Formula; Case; Functional; Remark; Result
first-order saddle point on the gas-phase protolysis pathway from SiCl(CH₃)₃ + HBr to SiBrCl(CH₃)₂ + CH₄; singlet PES; ωB97X-D3(BJ); -; "magnitude of the imaginary frequency 322 cm-1; Si-H distance (additional bond between the two reactants) 1.83 Å; Si-H Mayer bond order (additional bond between the two reactants) 0.17; total Hirshfeld charge on the first reactant's atoms 0.29 e"
cubic BN; S on the N site neighboring C on the N site, charge +1, spin 1/2, about Cs symmetry, nucleus: B with 4 N at 1.56 to 1.58 Å, 3.97 Å from the atom with the most spin; HSE06; in a test radical the isotropic part was over 25% off the all-electron value; "principal ¹¹B hyperfine value (smallest in size) 1.11 MHz; principal ¹¹B hyperfine value (middle in size) 1.28 MHz; principal ¹¹B hyperfine value (largest in size) 7.46 MHz; core-polarization part of the isotropic ¹¹B hyperfine coupling -1.65 MHz"